Simulation summary

## low-density non-crystalline InGaZnO₄ (mass density 4.75 g/cm³), O atom (neighbours Ga at 1.86 Å (which has 4 O), Zn at 2.04 Å (4 O), Zn at 2.12 Å (4 O), In at 2.34 Å (6 O)), defect-free quenched configuration #8, spectral broadening 1 eV, measured ZnO peak used as the energy calibration standard
r2SCAN with half a core hole results
remark: not checked against measurements; a learned potential made the glass
O K-edge XAS peak cross-section (1st of 3 peaks): 0.77 Mb
O K-edge absorption cross section at the 2nd of 3 peaks: 1.29 Mb
O K-edge NEXAFS cross section at the 3rd of 3 maxima: 0.59 Mb